Within DFT (PBEsol), ordered Hf2.5Zr0.5GaO (Amm2) is found to have a density of states N(E) averaged over approximately E_F ± 0.2 eV of 0.491 states/eV per atom.

PbS (Amm2) (+1.5% (001) biaxial strain, out-of-plane dimension fixed) was studied in PET-OMAD-S (machine-learned potential) (remark: doubtful: it relaxed to a cell whose proportions differ from the given one's by over 8%), where its E(ε) − E(0) equals 1.511 meV atom⁻¹ and its average in-plane stress (tensile positive) equals 0.537 GPa.